Computed values

formula; symmetry; system; functional; remark; r2SCAN activation energy for dissociation of adsorbed NH3 [eV]; r2SCAN TS energy for NH3 dissociation relative to the gas-phase molecule and clean surface [eV]
Pr3Ni6Si2; Im-3m; (110) surface; r2SCAN meta-GGA; on the PrNiSi side of (110), next to Pr; 0.72; -0.12